[PBEsol] Zn3NbZr4 (P4/mmm, tetragonal), substitutional Na on the Zr site (Na_{Zr}) (next to 4 Nb, 4 Zn and 6 Zr), dopant: Na, 25%: mean distance from the doped site to its 14 nearest neighbours = 3.340 Å, change in volume per atom = 3.488 %